Simulation summary

* Cu₂SiSSe₂ (#36), (100) surface plane, 17.0 Å slab: hybrid DFT (HSE06) calculated smallest direct gap 2.374 eV
* In3Al2GaN5As (Cm): PET-OMat-S (machine-learned potential) volume 15.1 Å³/atom